Crystal	Space group	System	Functional	Remark	Result
YNi$_{15}$Sb$_4$	No. 83	(131) surface plane	RPBE	on (131), with the saddle 0.09 eV below the gas	barrier to splitting gaseous CO2 in RPBE 0.00 eV
NiZn$_2$	No. 62	(012) surface plane	RPBE	on (012), nearest to Ni and Zn	barrier to splitting gaseous CO2 in RPBE 0.52 eV; transition-state energy for splitting CO2 in RPBE 0.52 eV